harmonic transition-state theory on optB88-vdW//rev-vdW-DF2 run on the reaction MoOCl4* → MoCl4* + O* on Si-terminated Mo5Si3(110) (remark: the same calculation in rev-vdW-DF2 missed its lab check on barriers; a bond is so stretched that an adsorbate may be little more than its pieces; it probably has a faster way to split; further bonds break past the saddle) finished: log10 of the backward rate constant in s⁻¹ (300 °C, per site at unit coverages) = 1.0
ωB97M-V/SMD//B3LYP-D4 with 12 explicit outer waters run on aqueous [Ru(C2F3O2)(H2O)5]²⁺ ion, octahedral, doublet, ligand bound by 1 carboxyl O; ligand, in any protonation state: trifluoroacetate finished: total intrinsic atomic orbital charge on the outer waters = 0.80 e
PBE0-D3(BJ)//ωB97X-D3(BJ) run on the gas-phase reaction HF + Si(OCH3)(OSiH3)3 → CH3OH + SiF(OSiH3)3, second reactant: a molecular model of a methoxy group; surface modeled: silica (remark: not checked against measurements) finished: reaction enthalpy at 298 K = -33.2 kJ/mol
transition-state theory on optB88-vdW//r²SCAN+rVV10 run on bare tungsten(110), reaction SiMe2Cl2 → SiC2H6* + Cl* + Cl* (SiMe2Cl2 = dichlorodimethylsilane), supercell area 1.13 nm², p_gas = 10 Pa (remark: r2SCAN+rVV10 missed its lab check on sticking probabilities; with estimated vibrations) finished: log10 of the net rate per site in s⁻¹, ignoring competing reactions (150 °C) = 2.6, log10 of the net rate per site in s⁻¹, ignoring competing reactions (250 °C) = 2.1, log10 of the net rate per site in s⁻¹, ignoring competing reactions (350 °C) = 1.8, log10 of the net rate per site in s⁻¹, ignoring competing reactions (450 °C) = 1.5
ωB97M-V//ωB97X-D3(BJ) run on gaseous RhMeCl2⁺, doublet, cation of: dichloro(methyl)rhodium (remark: a ground state's spin is unsure) finished: electronic energy of the quartet relative to the doublet = 0.08 eV
PBEsol + Boltzmann transport with a constant relaxation time run on tetragonal BeTa2 (No. 140), after r2SCAN structural relaxation (remark: the same calculation in r2SCAN missed its lab check on Hall coefficients for a constant mean free path) finished: ordinary weak-field Hall coefficient at 295 K (negative if electron-like) (field along a) = 1.02 ×10⁻¹⁰ m³/C, ordinary weak-field Hall coefficient at 295 K (negative if electron-like) (field along c) = 4.39 ×10⁻¹⁰ m³/C, ordinary weak-field Hall coefficient at 295 K (negative if electron-like) (averaged over directions) = 2.15 ×10⁻¹⁰ m³/C
r²SCAN+rVV10//rev-vdW-DF2 run on CH3C(C)NCHC* → CH2C(C)NCHC* + H* on Ni(111) (remark: not checked against measurements) finished: reaction energy (each species adsorbed separately) = 0.56 eV
CCSD(T)//ωB97X-D3(BJ) run on gas-phase DI process e⁻ + Si2H3 → 2e⁻ + SiH2⁺ + SiH, parent molecule: disilenyl radical (remark: not checked against measurements) finished: thermochemical threshold energy at 0 K = 11.47 eV